Formula, Case, Theory, Remark, C_Q(¹⁷O) [MHz]
amorphous InGaZnO4 of low density (5.53 g/cm³), "O atom (bonded to 2 In and 1 Ga at 1.88 to 2.16 Å), defect-free, quenched sample 8", r2SCAN with semicore states, such values missed their lab check; a learned potential made the glass, 6.87